We ran vdW-DF2 on SrZnPd4 (space group Cmmm, orthorhombic) (remark: doubtful: the cell and its end members may not have kept one structure) and found that its formation energy referenced to the P6/mmm phases of SrZn5 and SrPd5 is -205.0 meV per atom.
We ran vdW-DF2 on SrZn2Pd3 (space group P6/mmm, hexagonal) (remark: doubtful: the cell and its end members may not have kept one structure) and found that its formation energy referenced to the P6/mmm phases of SrZn5 and SrPd5 is -323.6 meV per atom.